First-principles data

DFT-r2SCAN run on tetragonal Zr4CuGa (I422) finished: electronic density of states near the Fermi level (within about 0.2 eV) = 0.928 states/eV per atom, isotropically averaged Drude plasma energy = 2.486 eV, ab-plane unscreened plasma frequency = 2.308 eV, Drude plasma energy ħω_p along the c axis = 2.807 eV, orientation-averaged ρλ product = 21.51 10⁻¹⁶ Ω m², product of resistivity and electron mean free path in the ab plane = 21.61 10⁻¹⁶ Ω m²
DFT-r2SCAN run on AgCu2 (I4/mmm) finished: electronic density of states near the Fermi level (within about 0.2 eV) = 0.288 states/eV per atom, isotropically averaged Drude plasma energy = 8.723 eV, ab-plane unscreened plasma frequency = 8.765 eV, Drude plasma energy ħω_p along the c axis = 8.639 eV, orientation-averaged ρλ product = 7.731 10⁻¹⁶ Ω m², product of resistivity and electron mean free path in the ab plane = 7.529 10⁻¹⁶ Ω m²